First-principles data

With transition-state theory on HSE06-D3(BJ)//r2SCAN+rVV10, we obtain for the reaction HfCl4 → HfCl3* + Cl* at a full inhibitor layer of octylphosphonic acid (bound by OctPO3H2 + OH* → PC8H17O3* + H* + H2O; 5.0 per nm²) on a-HfO$_{2}$ slab with 6.7 surface OH per nm² (1.19 nm² supercell, gas pressure 10 Pa) (remark: not checked against measurements; from a constrained structure, not a true saddle; one patch of a glass that a learned potential made; the reference layer relaxed to a lower form; with estimated vibrations) a log10 of the rate constant of the reaction from the adsorbed state in s⁻¹ (250 °C) of -20.5. With transition-state theory on ωB97M-V//r2SCAN+rVV10, we obtain for the reaction [C2F3O2]* + HfCp(NMe2)3 → NMe2* + [C2F3O2]Hf(C5H5)(NMe2)2 (HfCp(NMe2)3 = (cyclopentadienyl)tris(dimethylamido)hafnium) at a full inhibitor layer of CF3COOH (bound by CF3COOH + OH* → C2O2F3* + H2O; 3.4 per nm²), less one molecule per cell, on a-SiO$_{2}$ slab with 4.1 surface OH per nm² (1.45 nm² supercell, gas pressure 10 Pa) (remark: not checked against measurements; one patch of a glass that a learned potential made; the slab has a lower form; with estimated vibrations) a log10 of the rate constant of the reaction from the adsorbed state in s⁻¹ (250 °C) of -2.0.